Calculated properties

DFT-r2SCAN predicts that zinc orthoarsenite (Zn3As2O6) (P21/c, No. 14) has an average on-site force constant of Zn of 179 N/m, an average on-site force constant of As of 413 N/m and an average on-site force constant of O of 234 N/m.

DFT-r2SCAN gives monoclinic GaAlO3 (C2/m, No. 12) an average on-site force constant of Ga of 396 N/m, an average on-site force constant of Al of 305 N/m and an average on-site force constant of O of 289 N/m.

r2SCAN+rVV10 gives BaSb3 (C2/m, No. 12) an average on-site force constant of Ba of 57 N/m and an average on-site force constant of Sb of 91 N/m.

DFT-r2SCAN gives antimonic oxide (Sb2O5) (C2/c, No. 15) an average on-site force constant of Sb of 552 N/m and an average on-site force constant of O of 254 N/m.

DFT-r2SCAN predicts that radium difluoride (RaF2) (Fm-3m, No. 225) has an average on-site force constant of Ra of 108 N/m and an average on-site force constant of F of 50 N/m.

r2SCAN+rVV10 predicts that BSeF (P3m1, No. 156) has an average on-site force constant of B of 341 N/m, an average on-site force constant of Se of 221 N/m and an average on-site force constant of F of 234 N/m.

r2SCAN+U predicts that Sr3AcFe2O8 (Amm2, No. 38) has an average on-site force constant of Sr of 114 N/m, an average on-site force constant of Fe of 300 N/m, an average on-site force constant of Ac of 182 N/m and an average on-site force constant of O of 130 N/m.

DFT-r2SCAN predicts that MgIrO4 (Pnc2) has an average on-site force constant of Mg of 154 N/m, an average on-site force constant of Ir of 712 N/m and an average on-site force constant of O of 239 N/m.